First-principles data

Q: What does PBEsol+U give for Mg3CdO4 (space group R-3m, rhombohedral) (remark: doubtful)?
A: The hole effective mass (harmonic mean over directions) is 0.950 m₀.

Task: estimate the rVV10 result for SbAsTe3 (space group Cm) (remark: doubtful: the gap is so narrow that the bands may be inverted).
Answer: hole effective mass (harmonic mean over directions) 0.215 m₀

Task: estimate the r²SCAN result for AuNa3Te2 (space group R-3c, rhombohedral).
Answer: hole effective mass (harmonic mean over directions) 0.820 m₀

Q: What does LDA give for IrRbS2 (space group R-3m, rhombohedral)?
A: The hole effective mass (harmonic mean over directions) is 0.759 m₀.

Q: What does mTASK give for Rb3Cs2H5 (space group C2/m, monoclinic) (remark: doubtful)?
A: The hole effective mass (harmonic mean over directions) is 1.827 m₀.

Q: What does r²SCAN+D3(BJ) give for SrV2PdS8 (space group P-3)?
A: The hole effective mass (harmonic mean over directions) is 1.003 m₀.

Q: What does r²SCAN give for PbSb2SnO6 (space group R3, rhombohedral)?
A: The hole effective mass (harmonic mean over directions) is 1.417 m₀, the GH is 15.71 GPa, the polycrystalline Young's modulus (Hill) is 42.99 GPa, the Voigt-Reuss-Hill Poisson ratio ν_VRH is 0.368 and the longitudinal sound speed in the polycrystalline material is 3.588 km/s.

Task: estimate the r²SCAN result for GaPtTiLi (space group F-43m, cubic).
Answer: hole effective mass (harmonic mean over directions) 0.965 m₀

Task: estimate the r²SCAN result for Cd3HgSSe3 (space group Cm, monoclinic).
Answer: hole effective mass (harmonic mean over directions) 0.191 m₀ and highest zone-center phonon frequency of the computed cell 260.5 cm^-1

Task: estimate the r²SCAN result for Rb2TeBr4I2 (space group I4/m, tetragonal).
Answer: hole effective mass (harmonic mean over directions) 1.182 m₀

Task: estimate the rVV10 result for ZnSe2C2O6F6 (space group R-3, rhombohedral).
Answer: hole effective mass (harmonic mean over directions) 2.878 m₀, GH 10.19 GPa, polycrystalline Young's modulus (Hill) 25.41 GPa, elastic constant C11 34.85 GPa, elastic constant C12 7.64 GPa and elastic constant C13 8.31 GPa

Task: estimate the HSE result for MgPb2SnTeS3 (space group Pm).
Answer: hole effective mass (harmonic mean over directions) 0.213 m₀ and alloy formation enthalpy from the P2/m parent compounds MgPb2SnTe4 and MgPb2SnS4 16.21 meV atom⁻¹

Task: estimate the r²SCAN result for KBa2BiO5 (space group Immm) (remark: doubtful).
Answer: hole effective mass (harmonic mean over directions) 1.856 m₀

Task: estimate the LDA result for ZnAl4As4S (space group R3m).
Answer: hole effective mass (harmonic mean over directions) 0.296 m₀

Q: What does HSE give for BeCdGeS4 (space group I-4)?
A: The hole effective mass (harmonic mean over directions) is 0.559 m₀.

Task: estimate the r²SCAN+D3(BJ) result for BaVPO6 (space group P312).
Answer: hole effective mass (harmonic mean over directions) 1.355 m₀

Task: estimate the r²SCAN result for AgLiY2Sr2Se6 (space group Amm2, orthorhombic).
Answer: hole effective mass (harmonic mean over directions) 0.555 m₀

Q: What does GGA-PBEsol give for Y2SrBaSe6 (space group Cm, monoclinic) (remark: doubtful)?
A: The hole effective mass (harmonic mean over directions) is 0.632 m₀.

Task: estimate the GGA-PBEsol result for InSbF6 (space group C2/m) (remark: doubtful).
Answer: hole effective mass (harmonic mean over directions) 1.154 m₀

Q: What does optB88-vdW give for K4PdPtH4 (space group Cmmm) (remark: doubtful)?
A: The hole effective mass (harmonic mean over directions) is 0.472 m₀.

Q: What does GGA-PBEsol give for LiAlS2 (lithium aluminum disulfide) (space group R-3m, rhombohedral)?
A: The hole effective mass (harmonic mean over directions) is 0.652 m₀, the GH is 49.07 GPa, the polycrystalline Young's modulus (Hill) is 118.2 GPa, the elastic constant C11 is 168.1 GPa and the elastic constant C12 is 40.18 GPa.

Task: estimate the LDA result for MgGa2Se3Te (space group P1).
Answer: hole effective mass (harmonic mean over directions) 0.314 m₀

Task: estimate the rev-vdW-DF2 result for TaK2SBr5 (space group I4mm, tetragonal) (remark: doubtful).
Answer: hole effective mass (harmonic mean over directions) 1.115 m₀

Q: What does r²SCAN give for MgH4O2I2 (space group C2/m, monoclinic)?
A: The hole effective mass (harmonic mean over directions) is 0.974 m₀.

Task: estimate the r²SCAN result for ZnPb2S3 (space group Immm, orthorhombic) (remark: doubtful).
Answer: hole effective mass (harmonic mean over directions) 0.296 m₀

Task: estimate the GLLB-SC result for Cd2Mg2STe3 (space group Amm2).
Answer: hole effective mass (harmonic mean over directions) 0.387 m₀

Q: What does LDA give for Sc6Ca4O13 (space group I-43m, cubic) (remark: doubtful)?
A: The hole effective mass (harmonic mean over directions) is 6.008 m₀.

Task: estimate the HSE result for Cs4RbCuO2Te (space group P4/mmm) (remark: doubtful).
Answer: hole effective mass (harmonic mean over directions) 1.918 m₀

Task: estimate the GGA-PBEsol result for TiCs2F4Cl2 (space group C2/m, monoclinic) (remark: doubtful).
Answer: hole effective mass (harmonic mean over directions) 3.842 m₀

Task: estimate the GGA-PBEsol result for AgLaCaS3 (space group P2_1/m, monoclinic).
Answer: hole effective mass (harmonic mean over directions) 0.932 m₀, GH 32.82 GPa, polycrystalline Young's modulus (Hill) 82.96 GPa, Voigt-Reuss-Hill Poisson ratio ν_VRH 0.264 and longitudinal sound speed in the polycrystalline material 4.671 km/s

Task: estimate the r²SCAN+D3(BJ) result for As4SO3 (space group P1, triclinic).
Answer: hole effective mass (harmonic mean over directions) 0.743 m₀, GH 13.91 GPa, polycrystalline Young's modulus (Hill) 35.17 GPa, highest zone-center phonon frequency of the computed cell 626.0 cm^-1 and Voigt-Reuss-Hill Poisson ratio ν_VRH 0.265

Q: What does optB88-vdW give for MgInAlSe2S2 (space group C2)?
A: The hole effective mass (harmonic mean over directions) is 1.131 m₀.